With r2SCAN meta-GGA, we obtain for monoclinic (P21/c) Hf0.5Zr0.5O2 (clamped to the polar phase's (001) plane at +3% biaxial strain, in its own lowest orientation, one quasi-random Hf16Zr16O64 cell) (remark: not checked against measurements) a shortest edge of the pseudocubic cell of 5.108 Å, a middle edge of the pseudocubic cell of 5.202 Å and a longest edge of the pseudocubic cell of 5.425 Å.
With DFT (PBEsol), we obtain for a single Ru adatom on Cu(100) with a quarter monolayer of O (remark: not checked against measurements; a lower site may have been missed; the adatom is metastable, as it's lower once it enters or rearranges the surface; it may sink or react before it hops; functionals disagree on its spin; the added element's arrangement is assumed) a hopping diffusion barrier in the easiest direction of 1.237 eV.
Calculations on gaseous MoBr(CO)4⁺ (singlet, cation of: bromotetracarbonylmolybdenum) with ωB97M-V//ωB97X-D3(BJ) (remark: a ground state's spin is unsure) yield an electronic energy of the triplet relative to the singlet of 0.00 eV.
Calculations on a surface Ti atom (bonded to 8 Si, and to F of the adsorbate; 0.1 Å above the adsorbate-free surface's top heavy atom) beside reacted WF6 (split into F4W (on Si and Ti), F (on Si and Ti) and F (on Ti)) on pristine C54 TiSi₂(001) (adsorbate coverage of 0.64 per nm²) with r²SCAN+rVV10 (remark: the thin slab distorts; the surface is metastable, as it has a lower form; other products may be lower) yield a shortest bond length Ti-Si of 2.60 Å, a longest bond length Ti-Si of 2.87 Å and a bond length Ti-F (to the adsorbate) of 2.04 Å.
With ωB97M-V/SMD//B3LYP-D4, we obtain for the conversion of [Si(OH)₃(SiH₂BH₃)]⁻ and HF to [SiH₃(BH₃)]⁻ and SiF(OH)₃ in water (1 molar in pure water, molecules treated as undissociated, explicit solvent omitted) (remark: ωB97M-V favors borates' fluorination far too much, to judge by measurements; the continuum hydrates HF too weakly; continuum solvation is poor at so high a charge) a Gibbs energy of reaction at 25 °C of -159.8 kJ/mol and an electronic energy of reaction of -147.6 kJ/mol.
Calculations on the gas-phase ligand-exchange reaction VOCl₃ + Si₂H₆ → VH(O)Cl₂ + SiH₃SiH₂Cl with PW6B95-D3(BJ)//ωB97X-D3(BJ) (remark: not checked against measurements) yield an activation enthalpy at 298 K (from separated reactants, singlet path) of 88.3 kJ/mol.
Calculations on the gas-phase reaction TiCp2Cl2 + NH3 → TiCpCl2(NH2) + CpH with CCSD(T)//PBE0-D3(BJ) (remark: not checked against measurements; the barrier from the reactants' complex may be much higher) yield an activation enthalpy at 298 K (one step, from separated reactants) of 138.5 kJ/mol.
Calculations on the reaction of H₃PO₄ with SiF₃–OSi(OSiH₃)₃ (model compound for SiO₂) that cleaves the Si–O linkage in aqueous solution (3 additional explicit water molecules, 1 M etchant, associative mechanism) with ωB97M-V/SMD//B3LYP-D4 (remark: this method missed its lab check) yield a Gibbs energy barrier at 25 °C (largest rise from the reactants or any minimum reached first) of 46.7 kJ/mol, a log10 of the Eyring rate per bond in s⁻¹ (25 °C, 1 mol/L of etchant) of 4.6 and a log10 of the second-order Eyring rate constant per bond in L mol⁻¹ s⁻¹ (25 °C, dilute limit) of 4.6.